Compound & System & Functional & van der Waals surface coverage & Maximum gap diameter, d_max [Å] & Mean height of the topmost atoms of the molecules above the surface [Å] \\
\hline
clean Mo(110) & inhibitor layer of tris(dimethylamino)(methyl)silane (bound by SiMe(NMe2)3 → SiC5H15N2* + C2H6N*), 1.54 nm² cell, 0.7 molecules per nm² & r²SCAN+rVV10 & 0.47 & 6.3 & 4.7 \\